DFT results

| Crystal | System | Functional | Remark | ΔE_B(C 1s) relative to C bonded to 3 H and C in C2H5SH(g) [eV] |
|---|---|---|---|---|
| amorphous SiO2 with 4.1 OH per nm² | C atom (in a molecule with no bond to the surface; bonded to 3 H and C) of intact adsorbed EtSH, coverage 0.69 per nm² | HSE06 ΔSCF on r2SCAN+rVV10 geometries | not checked against measurements; one small patch, and a learned potential made the glass; the surface is metastable, as it has a lower form | -0.82 |